Within rev-vdW-DF2, ferromagnetic Ni(100) with one Ni atom at a depth of 3.4 Å replaced by Pt is found to have a vertical offset of Pt above the highest atoms of the clean substrate of -3.41 Å, a displacement Δr of Pt from its nominal lattice site of 0.03 Å, a Pt–Ni nearest-neighbour distance of 2.51 Å, a net charge on platinum (Bader partitioning) of -0.53 e, a change in slab magnetic moment of -0.2 μ_B and a maximum atomic displacement d_max in the host of 0.09 Å.
the NiSi(010) slab with one Pt atom substituted at the Ni site 1.6 Å below its Ni/Si-terminated surface (indexed with b < a < c) was studied in rev-vdW-DF2, where its vertical offset of Pt above the highest atoms of the clean substrate equals -1.53 Å, its displacement Δr of Pt from its nominal lattice site equals 0.12 Å, its Pt–Si nearest-neighbour distance equals 2.38 Å, its Pt–Ni nearest-neighbour distance equals 2.66 Å, its net charge on platinum (Bader partitioning) equals -1.47 e and its maximum atomic displacement d_max in the host equals 0.22 Å.